DFT results

initially bare Cu(111), after adding 9.1 Cl per nm², one impact of a neutral 15 eV Ar atom, incident along the normal, on a line that passes 0.84 Å from Cl 1.6 Å above the top and 0.17 Å from Cu 0.4 Å below the top, slab at 0 K, depths below the host's highest atom, negative above it by r2SCAN molecular dynamics (remark: the total energy wasn't well conserved; one trajectory, not a mean) => kinetic energy of the projectile at t = 1.3 fs 15.01 eV, kinetic energy of the projectile at t = 8.9 fs 14.92 eV, kinetic energy of the projectile at t = 16.6 fs 14.10 eV, kinetic energy of the projectile at t = 24.9 fs 9.85 eV, kinetic energy of the projectile at t = 31.1 fs 5.63 eV, kinetic energy of the projectile at t = 38.7 fs 3.71 eV
Si(100)-(2×1):H with one H per dimer Si atom, one impact of a neutral 50 eV Ar atom, 55° from the surface normal, b = 1.74 Å from H (1.4 Å above the top) and b = 0.54 Å from H (1.4 Å above the top), T_slab = 0 K, depth below the uppermost host atom, negative above by r2SCAN molecular dynamics (remark: one trajectory, not a mean) => kinetic energy of the projectile at t = 26.1 fs 47.51 eV, kinetic energy of the projectile at t = 30.4 fs 43.09 eV, kinetic energy of the projectile at t = 38.3 fs 32.47 eV, kinetic energy of the projectile at t = 55.4 fs 30.46 eV, kinetic energy of the projectile at t = 87.4 fs 25.58 eV, kinetic energy of the projectile at t = 134.7 fs 18.37 eV
bare W(110) plus 7.1 Cl/nm², one impact of a neutral 25 eV Ar atom, normal incidence, b(Cl) = 1.48 Å and b(W) = 0.57 Å, with Cl 1.9 Å above the top and W at it, T_s = 0 K, depth counted from the highest atom of the host, positive below by r2SCAN molecular dynamics (remark: one trajectory, not a mean) => kinetic energy of the projectile at t = 44 fs 5.95 eV, kinetic energy of the projectile at t = 70.7 fs 4.60 eV, kinetic energy of the projectile at t = 95.7 fs 6.15 eV, kinetic energy of the projectile at t = 119.5 fs 6.23 eV, kinetic energy of the projectile at t = 143.2 fs 6.22 eV
bare (110) face of Mo, one impact of a neutral 5 eV F atom, θ = 0° from the surface normal, impact parameter b = 0.87 Å (Mo, top layer) and 0.84 Å (Mo, depth 2.1 Å), T_slab = 0 K, depth = 0 at the topmost host atom, negative above by r2SCAN molecular dynamics (remark: one trajectory, not a mean) => kinetic energy of the projectile at t = 39.8 fs 6.75 eV, kinetic energy of the projectile at t = 47.3 fs 6.84 eV, kinetic energy of the projectile at t = 137.6 fs 4.47 eV, kinetic energy of the projectile at t = 261.5 fs 3.74 eV, kinetic energy of the projectile at t = 396.2 fs 1.99 eV, kinetic energy of the projectile at t = 596.7 fs 0.61 eV